Computed values

FrCrSe2(11-20) surface (R-3m, rhombohedral), 5.8 Å thick by HSE06 hybrid DFT -> magnetic moment 0.8 μB per atom
Ti2WCo3Ge3(010) surface (Amm2, orthorhombic), 15.7 Å thick by DFT (PBEsol) -> magnetic moment 0.1 μB per atom